Simulation summary

Q: What does r2SCAN+rVV10 with HSE06 band edges give for a vacancy on the cadmium sublattice in AgCd2GaSe4 (No. 121) (in the growth that favours it most) (remark: further charges may be stable)?
A: The formation energy at the VBM for charge state +2 is 1.96 eV, the formation energy at the VBM for charge state -1 is 1.99 eV and the formation energy at the VBM for charge state -2 is 2.71 eV.

Task: estimate the r2SCAN result for half-Heusler ScAuSn (311) (No. 216) (outermost layer a half layer of Au, subsurface Sn, from the bulk band edges).
Answer: VBM depth below vacuum 4.23 eV

Task: estimate the HSE06 result for MgZnS2 (110) (No. 26) (outermost layer MgZnS2, subsurface MgZnS2, from the bulk band edges).
Answer: VBM depth below vacuum 6.95 eV

Q: What does r2SCAN give for Mg2Ir5GaB2 (100) (No. 127) (outermost layer Ir, subsurface Mg)?
A: The surface energy per unit area is 2.32 J m-2.